Calculated properties

HfSn3S5Se2Te [P1] by PBE → energy of mixing ΔE_mix (reference states: Sn₄S₅Se₂Te and Hf₄S₅Se₂Te, both in space group Cm) 30.07 meV per atom